We ran PBE on ClCs<sub>6</sub>IO<sub>2</sub> (space group No. 187) (remark: doubtful: the cell and its end members may not have kept one structure) and found that its energy of mixing from Cs3OI and Cs3OCl in the P63/mmc structure is 4.612 meV/atom.